Computed values

compound	space group	functional	remark	formation energy [eV/atom]
BiGaCl₆	R-3	DFT-HSE06	-	-1.00
Ta3MgN	Cmcm	DFT-r2SCAN	-	-0.43
Ca₄CoNi₃Ga₈	Cm	DFT-PBEsol	-	-0.50
Co₆InGa₃Al₂	Cm	DFT-PBEsol	-	-0.33
Zr2FeCoNi2GaAl	Pmm2	DFT-r2SCAN	-	-0.46
Hf2FeIr2NiAl2	P-4m2	DFT-PBEsol	-	-0.76
SrCaFeGeO₆	P4₂/mmc	DFT-r2SCAN	-	-2.35
K₂TiFCl₄	P4/mmm	DFT-PBEsol	-	-2.15
TiMnRhGe	F-43m	PET-OMat-S+D3(BJ) (machine-learned potential)	-	-0.66
Pd₄Cd₃Al	I4/mmm	optPBE-vdW	-	-0.48
Ni₅Al₆	Immm	MS1	doubtful: it includes the strain energy of another functional's geometry	-0.66
Ti₅In₃	Cmmm	r2SCAN+SOC	-	-0.19
CdAlSbSe	R3m	DFT-HSE06	-	-0.55
Pd₆Ga	R-3	r2SCAN+D3(BJ)	doubtful: it includes the strain energy of another functional's geometry	-0.22
ordered PbS₀.₂₅Se₀.₂₅Te₀.₅	P4/mmm	DFT-r2SCAN	-	-0.53
Cr₄Zn₂CO	P-3m1	DFT-r2SCAN	not the ground state; doubtful	-0.12
Sr₂Zr₃O₈	C2/m	DFT-PBEsol	-	-3.40
Cs₂Se₅	C2/m	DFT-PBEsol	-	-0.63
LaAu₆Si₂	P4/mmm	DFT-r2SCAN	-	-0.41
Sn7Ge4Pb	P3m1	DFT-r2SCAN	-	0.07
MnPt₂Cd	P4/mmm	DFT-PBEsol	-	-0.35
SO₂Cl₂	Fdd2	DFT (LDA)	doubtful: it includes the strain energy of another functional's geometry	-1.00
AuS	C2/m	RPA@r2SCAN	-	-0.08
Mn₂IrRh₂PtAl₂	P-4m2	DFT (LDA)	doubtful: it includes the strain energy of another functional's geometry	-0.58
In2CN2O2	P-3m1	DFT-PBEsol	-	-0.73
FrCsMnF₅	Pmmm	DFT-PBEsol	-	-2.68
H₄MnBi₃NS₆	R3	PET-OMat-S (machine-learned potential)	-	-0.33
Hf₄AuCu₂Ga	R-3m	DFT-HSE06	-	-0.24
Y₂Sb	P4/nmm	PET-MAD-S 1.6 (machine-learned potential)	-	-0.97
Mg₄NiRhRu₂Sb₄	I222	DFT-PBEsol	-	-0.36
MnPd₅Ni₆	Pmm2	MACE-MPA-0 (machine-learned potential)	-	0.04
ordered TlAlSe₁.₅Te₀.₅	Pm	DFT (LDA)	doubtful: it includes the strain energy of another functional's geometry	-0.41